Within rev-vdW-DF2, an ordered monolayer of the phosphonic acid C12H27O3P (R-PO(OH)2 → RPO3* + H2, R = dodecyl) on pristine Pt(111) (coverage 4.28 molecules nm⁻², 2 per surface cell) is found to have a number of gauche bonds in the tails of 0 per cell, a mean number of bonds to the surface of 3 per molecule and a mean bond length from the molecule's O to the surface's Pt of 2.07 Å.